Computed values

r2SCAN gives CeRhSb (space group Pnma) a plasma energy ħω_p of 1.87 eV, a r.m.s. Fermi speed of 1.80 ×10⁵ m/s, a ρλ of 29.2 ×10⁻¹⁶ Ω m², a lowest Drude plasma frequency of 1.77 eV, an ωp,max of 1.96 eV and a product of resistivity and electron mean free path along the most favourable axis of 28.4 ×10⁻¹⁶ Ω m².

r2SCAN predicts that orthorhombic Zn₈Au₂Mn (space group Immm, orthorhombic) has a plasma energy ħω_p of 6.01 eV, a r.m.s. Fermi speed of 8.62 ×10⁵ m/s, a ρλ of 13.2 ×10⁻¹⁶ Ω m², a lowest Drude plasma frequency of 5.03 eV, an ωp,max of 7.07 eV and a product of resistivity and electron mean free path along the most favourable axis of 9.83 ×10⁻¹⁶ Ω m².

r2SCAN predicts that orthorhombic MnV₂ (space group Cmcm, orthorhombic) has a plasma energy ħω_p of 4.77 eV, a r.m.s. Fermi speed of 4.64 ×10⁵ m/s, a ρλ of 10.8 ×10⁻¹⁶ Ω m², a lowest Drude plasma frequency of 3.54 eV, an ωp,max of 5.37 eV and a product of resistivity and electron mean free path along the most favourable axis of 8.47 ×10⁻¹⁶ Ω m².

r2SCAN+rVV10 predicts that Ba4AgI2Br (space group P2/m) has a plasma energy ħω_p of 1.85 eV, a r.m.s. Fermi speed of 3.28 ×10⁵ m/s, a ρλ of 49.3 ×10⁻¹⁶ Ω m², a lowest Drude plasma frequency of 1.56 eV, an ωp,max of 2.17 eV and a product of resistivity and electron mean free path along the most favourable axis of 36.5 ×10⁻¹⁶ Ω m².

r2SCAN predicts that tetragonal Pd₃CoTi₄ (space group P4/mmm, tetragonal) has a plasma energy ħω_p of 3.87 eV, a r.m.s. Fermi speed of 3.23 ×10⁵ m/s, a ρλ of 11.6 ×10⁻¹⁶ Ω m², a lowest Drude plasma frequency of 3.11 eV, an ωp,max of 4.20 eV and a product of resistivity and electron mean free path along the most favourable axis of 9.60 ×10⁻¹⁶ Ω m².

r2SCAN predicts that hexagonal FeTiGe (space group P-62m, hexagonal) has a plasma energy ħω_p of 2.10 eV, a r.m.s. Fermi speed of 2.13 ×10⁵ m/s, a ρλ of 25.6 ×10⁻¹⁶ Ω m², a lowest Drude plasma frequency of 1.71 eV, an ωp,max of 2.71 eV and a product of resistivity and electron mean free path along the most favourable axis of 16.6 ×10⁻¹⁶ Ω m².

r2SCAN predicts that monoclinic GaZn₂Hf₂ (space group C2/m, monoclinic) has a plasma energy ħω_p of 3.30 eV, a r.m.s. Fermi speed of 4.49 ×10⁵ m/s, a ρλ of 21.3 ×10⁻¹⁶ Ω m², a lowest Drude plasma frequency of 2.83 eV, an ωp,max of 3.89 eV and a product of resistivity and electron mean free path along the most favourable axis of 16.3 ×10⁻¹⁶ Ω m².

r2SCAN gives Fe4Ni5Pt3 (space group P-1) a plasma energy ħω_p of 4.74 eV, a r.m.s. Fermi speed of 3.77 ×10⁵ m/s, a ρλ of 12.2 ×10⁻¹⁶ Ω m², a lowest Drude plasma frequency of 4.41 eV, an ωp,max of 5.09 eV and a product of resistivity and electron mean free path along the most favourable axis of 10.6 ×10⁻¹⁶ Ω m².

r2SCAN gives Ba2MgPtAu (space group P4/nmm) a plasma energy ħω_p of 3.06 eV, a r.m.s. Fermi speed of 4.22 ×10⁵ m/s, a ρλ of 25.2 ×10⁻¹⁶ Ω m², a lowest Drude plasma frequency of 1.55 eV, an ωp,max of 3.59 eV and a product of resistivity and electron mean free path along the most favourable axis of 19.0 ×10⁻¹⁶ Ω m².

r2SCAN predicts that HP-SnAgEr has a plasma energy ħω_p of 1.68 eV, a r.m.s. Fermi speed of 4.38 ×10⁵ m/s, a ρλ of 78.0 ×10⁻¹⁶ Ω m², a lowest Drude plasma frequency of 1.38 eV, an ωp,max of 2.17 eV and a product of resistivity and electron mean free path along the most favourable axis of 50.6 ×10⁻¹⁶ Ω m².

r2SCAN gives hexagonal IrRhMg₄Si₂ (space group P-6m2, hexagonal) a plasma energy ħω_p of 5.17 eV, a r.m.s. Fermi speed of 9.81 ×10⁵ m/s, a ρλ of 18.8 ×10⁻¹⁶ Ω m², a lowest Drude plasma frequency of 0.90 eV, an ωp,max of 6.30 eV and a product of resistivity and electron mean free path along the most favourable axis of 12.7 ×10⁻¹⁶ Ω m².

r2SCAN gives YPd6Zn5 (space group Cmmm) a plasma energy ħω_p of 4.77 eV, a r.m.s. Fermi speed of 6.76 ×10⁵ m/s, a ρλ of 15.6 ×10⁻¹⁶ Ω m², a lowest Drude plasma frequency of 4.05 eV, an ωp,max of 5.84 eV and a product of resistivity and electron mean free path along the most favourable axis of 10.8 ×10⁻¹⁶ Ω m².

r2SCAN predicts that hexagonal Sn₆Ag₃Ba₂ (space group P-62m, hexagonal) has a plasma energy ħω_p of 2.95 eV, a r.m.s. Fermi speed of 5.12 ×10⁵ m/s, a ρλ of 32.2 ×10⁻¹⁶ Ω m², a lowest Drude plasma frequency of 2.67 eV, an ωp,max of 3.44 eV and a product of resistivity and electron mean free path along the most favourable axis of 23.6 ×10⁻¹⁶ Ω m².

r2SCAN predicts that TiMnPt6 (space group P4/mmm) has a plasma energy ħω_p of 4.58 eV, a r.m.s. Fermi speed of 4.25 ×10⁵ m/s, a ρλ of 11.0 ×10⁻¹⁶ Ω m², a lowest Drude plasma frequency of 4.14 eV, an ωp,max of 4.79 eV and a product of resistivity and electron mean free path along the most favourable axis of 10.3 ×10⁻¹⁶ Ω m².

r2SCAN predicts that rhombohedral U₄CeCN₄ (space group R-3m, rhombohedral) has a plasma energy ħω_p of 2.44 eV, a r.m.s. Fermi speed of 2.06 ×10⁵ m/s, a ρλ of 18.5 ×10⁻¹⁶ Ω m², a lowest Drude plasma frequency of 2.33 eV, an ωp,max of 2.49 eV and a product of resistivity and electron mean free path along the most favourable axis of 17.1 ×10⁻¹⁶ Ω m².

r2SCAN gives cubic V₄CuSe₈ (space group F-43m, cubic) a plasma energy ħω_p of 1.91 eV, a r.m.s. Fermi speed of 2.16 ×10⁵ m/s, a ρλ of 36.0 ×10⁻¹⁶ Ω m² and a spin polarization P of the electric current of -45 %.

r2SCAN gives cubic SnZnCa₂ (space group Fm-3m, cubic) a plasma energy ħω_p of 1.79 eV, a r.m.s. Fermi speed of 4.20 ×10⁵ m/s and a ρλ of 75.9 ×10⁻¹⁶ Ω m².

r2SCAN gives hexagonal CuMgCa (space group P-62m, hexagonal) a plasma energy ħω_p of 4.62 eV, a r.m.s. Fermi speed of 5.85 ×10⁵ m/s, a ρλ of 14.5 ×10⁻¹⁶ Ω m², a lowest Drude plasma frequency of 4.40 eV, an ωp,max of 5.04 eV and a product of resistivity and electron mean free path along the most favourable axis of 12.9 ×10⁻¹⁶ Ω m².

r2SCAN+rVV10 gives BaRh2Bi2 (space group P21/m) a plasma energy ħω_p of 3.32 eV, a r.m.s. Fermi speed of 4.32 ×10⁵ m/s, a ρλ of 20.9 ×10⁻¹⁶ Ω m², a lowest Drude plasma frequency of 1.99 eV, an ωp,max of 4.22 eV and a product of resistivity and electron mean free path along the most favourable axis of 13.2 ×10⁻¹⁶ Ω m².

r2SCAN predicts that tetragonal Ru₃MgY₄ (space group P4/mmm, tetragonal) has a plasma energy ħω_p of 4.03 eV, a r.m.s. Fermi speed of 4.98 ×10⁵ m/s, a ρλ of 16.1 ×10⁻¹⁶ Ω m², a lowest Drude plasma frequency of 3.68 eV, an ωp,max of 4.64 eV and a product of resistivity and electron mean free path along the most favourable axis of 12.9 ×10⁻¹⁶ Ω m².

r2SCAN predicts that monoclinic RhLa₄Si (space group C2/c, monoclinic) has a plasma energy ħω_p of 2.20 eV, a r.m.s. Fermi speed of 2.78 ×10⁵ m/s, a ρλ of 30.0 ×10⁻¹⁶ Ω m², a lowest Drude plasma frequency of 1.83 eV, an ωp,max of 2.57 eV and a product of resistivity and electron mean free path along the most favourable axis of 22.5 ×10⁻¹⁶ Ω m².

r2SCAN predicts that tetragonal PdIrFe (space group P4/nmm, tetragonal) has a plasma energy ħω_p of 3.63 eV, a r.m.s. Fermi speed of 2.99 ×10⁵ m/s, a ρλ of 12.5 ×10⁻¹⁶ Ω m², a lowest Drude plasma frequency of 2.44 eV, an ωp,max of 4.10 eV and a product of resistivity and electron mean free path along the most favourable axis of 10.4 ×10⁻¹⁶ Ω m².

r2SCAN predicts that orthorhombic Zn₃Ag₂Rh (space group Cmmm, orthorhombic) has a plasma energy ħω_p of 5.95 eV, a r.m.s. Fermi speed of 8.67 ×10⁵ m/s, a ρλ of 13.1 ×10⁻¹⁶ Ω m², a lowest Drude plasma frequency of 5.32 eV, an ωp,max of 7.01 eV and a product of resistivity and electron mean free path along the most favourable axis of 9.96 ×10⁻¹⁶ Ω m².

r2SCAN predicts that orthorhombic GaAg (space group Pnma, orthorhombic) has a plasma energy ħω_p of 5.88 eV, a r.m.s. Fermi speed of 10.2 ×10⁵ m/s, a ρλ of 15.3 ×10⁻¹⁶ Ω m², a lowest Drude plasma frequency of 4.53 eV, an ωp,max of 7.27 eV and a product of resistivity and electron mean free path along the most favourable axis of 10.5 ×10⁻¹⁶ Ω m².

r2SCAN predicts that Y6Pt2N (space group P21/c) has a plasma energy ħω_p of 1.69 eV, a r.m.s. Fermi speed of 1.58 ×10⁵ m/s, a ρλ of 29.5 ×10⁻¹⁶ Ω m², a lowest Drude plasma frequency of 1.58 eV, an ωp,max of 1.81 eV and a product of resistivity and electron mean free path along the most favourable axis of 24.7 ×10⁻¹⁶ Ω m².

r2SCAN gives Y3Mg3CuGaAl (space group P-6) a plasma energy ħω_p of 3.07 eV, a r.m.s. Fermi speed of 4.67 ×10⁵ m/s, a ρλ of 26.3 ×10⁻¹⁶ Ω m², a lowest Drude plasma frequency of 1.74 eV, an ωp,max of 4.71 eV and a product of resistivity and electron mean free path along the most favourable axis of 11.0 ×10⁻¹⁶ Ω m².

r2SCAN predicts that trigonal GaIn₂La₃ (space group P-3m1, trigonal) has a plasma energy ħω_p of 3.19 eV, a r.m.s. Fermi speed of 5.15 ×10⁵ m/s, a ρλ of 29.4 ×10⁻¹⁶ Ω m², a lowest Drude plasma frequency of 3.14 eV, an ωp,max of 3.27 eV and a product of resistivity and electron mean free path along the most favourable axis of 29.3 ×10⁻¹⁶ Ω m².

r2SCAN+rVV10 gives Sr4SbAsN (space group Cmcm) a plasma energy ħω_p of 2.17 eV, a r.m.s. Fermi speed of 3.40 ×10⁵ m/s, a ρλ of 37.4 ×10⁻¹⁶ Ω m², a lowest Drude plasma frequency of 1.44 eV, an ωp,max of 2.47 eV and a product of resistivity and electron mean free path along the most favourable axis of 29.5 ×10⁻¹⁶ Ω m².

r2SCAN predicts that orthorhombic ZnAu₂SrGe (space group Imm2, orthorhombic) has a plasma energy ħω_p of 4.91 eV, a r.m.s. Fermi speed of 7.51 ×10⁵ m/s, a ρλ of 17.0 ×10⁻¹⁶ Ω m², a lowest Drude plasma frequency of 4.20 eV, an ωp,max of 5.44 eV and a product of resistivity and electron mean free path along the most favourable axis of 15.2 ×10⁻¹⁶ Ω m².

r2SCAN gives tetragonal ZnRhYSi₂ (space group I-4m2, tetragonal) a plasma energy ħω_p of 4.25 eV, a r.m.s. Fermi speed of 5.63 ×10⁵ m/s, a ρλ of 16.2 ×10⁻¹⁶ Ω m², a lowest Drude plasma frequency of 3.98 eV, an ωp,max of 4.76 eV and a product of resistivity and electron mean free path along the most favourable axis of 12.2 ×10⁻¹⁶ Ω m².

r2SCAN predicts that monoclinic BiZrHf₂ (space group P2₁/m, monoclinic) has a plasma energy ħω_p of 3.12 eV, a r.m.s. Fermi speed of 3.24 ×10⁵ m/s, a ρλ of 17.5 ×10⁻¹⁶ Ω m², a lowest Drude plasma frequency of 2.07 eV, an ωp,max of 3.73 eV and a product of resistivity and electron mean free path along the most favourable axis of 12.8 ×10⁻¹⁶ Ω m².

r2SCAN gives cubic Zn₄RhMg (space group F-43m, cubic) a plasma energy ħω_p of 5.06 eV, a r.m.s. Fermi speed of 6.30 ×10⁵ m/s and a ρλ of 12.4 ×10⁻¹⁶ Ω m².